When the dissociation step [Cd(HSO$_4$)(H$_2$O)$_5$]⁺ = [Cd(SO$_4$)(H$_2$O)$_5$] + H⁺ (aqueous) (ligand, in any protonation state: sulfate) is calculated with ωB97M-V/SMD//B3LYP-D4 with 12 explicit outer waters (remark: this method missed its lab check; the method's mean absolute error on like measurements is 1.6 log units), the pK_a at 25 °C is -1.6 and the standard free energy of reaction (ΔG°_r, 25 °C) is -8.9 kJ/mol.
When Cu substituting for Si at the Σ9 (221)[1$\bar{1}$0] symmetric tilt grain boundary of fluorite CoSi$_2$ (number of solute atoms per unit GB area = 0.79 nm⁻²) is calculated with DFT (PBEsol) (remark: not checked against measurements), the segregation energy from the same sort of site in bulk CoSi$_2$ (negative if bound) at the most stable site is -0.62 eV.